Simulation summary

According to DFT (r2SCAN), Lu10PN (space group P2/m) has a lowest zone-center optical phonon frequency (negative if imaginary) of 28.95 cm-1.
According to hybrid DFT (HSE06), La$_{2}$Ag$_{2}$SiAl (space group P3m1) has a calculated E$_{gap}$ of 0.00 eV.
According to PET-MAD-S 1.6 (machine-learned potential), CaMoN$_{2}$ (space group P6$_{3}$/mmc) (remark: without LO-TO splitting) has a maximum zone-center phonon frequency (no LO-TO splitting) of 740 cm-1.
According to DFT (PBEsol), LaBiGa$_{2}$O$_{6}$ (space group Imm2) has a lowest zone-center optical phonon frequency (negative if imaginary) of 32.01 cm-1, a relative permittivity ε$_{r}$ (electronic contribution, averaged over directions) of 5.929 and a zero-frequency electronic refractive index (directional average) of 2.435.
According to RS-DDH, RbKCaH4 (space group I4mm) (+1.8% shear strain between [001] and [100]) has a calculated E$_{gap}$ of 5.95 eV.
At the SOGGA level, ordered CdS$_{0.2}$Se$_{0.8}$ (space group I$\bar{4}$m2) shows an E$_{form}$ of -0.52 eV per atom.
At the DFT (PBEsol) level, CaMgAsO$_{4}$F (space group C2/c) shows a lowest zone-center optical phonon frequency (negative if imaginary) of 44.01 cm-1, a relative permittivity ε$_{r}$ (electronic contribution, averaged over directions) of 3.019 and a zero-frequency electronic refractive index (directional average) of 1.738. Measurements on it find a refractive index of 1.66 (tilasite, single crystal, at 589 nm, single listed index).
At the OFR2 level, Au$_{4}$SnSb (space group C2/m) shows an E$_{form}$ of 0.00 eV per atom.
At the PET-MAD-S 1.6+D3(BJ) (machine-learned potential) level, ordered Mg$_{0.75}$Zn$_{0.25}$O (space group R$\bar{3}$m) (uniaxial [1$\bar{1}$00] strain of +1.6%, laterally clamped) shows a strain energy of 2.587 meV per atom and a σ$_{uniaxial}$ (tensile > 0) of 5.352 GPa.
At the HSE06+BSE level, HgMoO$_{4}$ (space group C2/c) shows a binding energy of the first direct exciton of 0.603 eV and a refractive index at 589 nm including excitonic effects of 2.379.
At the DFT (LDA) level, AlPOTe$_{2}$Se (space group P1) (remark: doubtful) shows a relative permittivity ε$_{r}$ (electronic contribution, averaged over directions) of 7.198 and a zero-frequency electronic refractive index (directional average) of 2.683.
According to DFT (r2SCAN), PbCd$_{3}$Se$_{3}$Te (space group Pmm2) (+1.5% (010) biaxial strain) has a strain energy of 2.231 meV per atom and an average in-plane stress (σ$_{xx}$ + σ$_{yy}$)/2 (tensile > 0) of 0.737 GPa.
According to DFT (PBEsol), Cs$_{3}$AgO (space group P6$_{3}$/mmc) has a static dielectric constant of 11.5.
At the DFT (r2SCAN) level, NaLi$_{2}$Zr$_{3}$Rh$_{3}$Sn$_{3}$ (space group Imm2) (under 6 GPa pressure) (remark: without LO-TO splitting) shows a maximum zone-center phonon frequency (no LO-TO splitting) of 411 cm-1.
According to DFT (LDA), BaPt2Ga2 (space group I4/mmm) (on the lattice of BaAu2Ga2) has a calculated E$_{gap}$ of 0.00 eV.
At the MACE-MPA-0+D3(BJ) (machine-learned potential) level, ZrRhBi (space group F$\bar{4}$3m) (remark: without LO-TO splitting) shows a maximum zone-center phonon frequency (no LO-TO splitting) of 195 cm-1.